| Compound | Space group | Method | Result |
|---|---|---|---|
| RhSnS4 | P2/m, no. 10 | r2SCAN+rVV10 | net magnetic moment of the monolayer 0.73 μB per formula unit; layer thickness d (between outermost atomic centres) 2.83 Å; interlayer distance in the bulk crystal 5.28 Å; nearest atom-pair distance across the interlayer gap 2.86 Å |
| MnCr3Te8 | R-3m, no. 166 | r2SCAN+rVV10 | net magnetic moment of the monolayer 10.57 μB per formula unit; layer thickness d (between outermost atomic centres) 3.32 Å; interlayer distance in the bulk crystal 6.41 Å; nearest atom-pair distance across the interlayer gap 3.93 Å |
| NiCo3O8 | R-3m, no. 166 | r2SCAN+U+rVV10 | net magnetic moment of the monolayer 1 μB per formula unit; layer thickness d (between outermost atomic centres) 1.87 Å; layer strain upon isolation from the bulk -0.2 %; interlayer distance in the bulk crystal 4.37 Å; nearest atom-pair distance across the interlayer gap 2.97 Å |
| MnCrTe4 | P2/m | r2SCAN+rVV10 | net magnetic moment of the monolayer 5.54 μB per formula unit; layer thickness d (between outermost atomic centres) 3.24 Å; layer strain upon isolation from the bulk -4.4 %; interlayer distance in the bulk crystal 5.94 Å; nearest atom-pair distance across the interlayer gap 3.68 Å |
| Mn3PtTe8 | R-3m | r2SCAN+rVV10 | net magnetic moment of the monolayer 9.25 μB per formula unit; layer thickness d (between outermost atomic centres) 3.12 Å; layer strain upon isolation from the bulk -1.7 %; interlayer distance in the bulk crystal 6.19 Å; nearest atom-pair distance across the interlayer gap 3.87 Å |
| C8H7Co2O6P | Cc | r2SCAN+rVV10 | net magnetic moment of the monolayer 0.00 μB per formula unit; layer thickness d (between outermost atomic centres) 11.85 Å; interlayer distance in the bulk crystal 11.88 Å; nearest atom-pair distance across the interlayer gap 2.40 Å |
| Y8CN3 | R-3m | r2SCAN+rVV10 | net magnetic moment of the monolayer 4.61 μB per formula unit; layer thickness d (between outermost atomic centres) 2.72 Å; layer strain upon isolation from the bulk -1.2 %; interlayer distance in the bulk crystal 5.93 Å; nearest atom-pair distance across the interlayer gap 3.83 Å |
| Cu2CrCl6 | P-1, no. 2 | r2SCAN+U+rVV10 | net magnetic moment of the monolayer 2 μB per formula unit; layer thickness d (between outermost atomic centres) 2.82 Å; interlayer distance in the bulk crystal 5.72 Å; nearest atom-pair distance across the interlayer gap 3.54 Å |